When a single O atom inserted into amorphous Cu$_{50}$Zr$_{50}$ (avg. across cells) is calculated with r2SCAN on a learned potential's geometries (remark: a learned potential made the glass; too high, as those sites weren't relaxed in DFT), the median ΔE$_{site}$ of the other sites above the global-minimum site is 1.79 eV.
When the reaction CH$_3$C(C)NCCHN* → CH$_3$C(C)NC* + HCN* on Al/Co-terminated CoAl(110) precovered with 3.3 AlCl per nm² (periodic surface cell of 0.91 square nanometres) is calculated with r2SCAN+rVV10//rev-vdW-DF2 (remark: not checked against measurements; the slab's lower magnetic state isn't used), the reaction energy with each species adsorbed separately is -1.05 eV.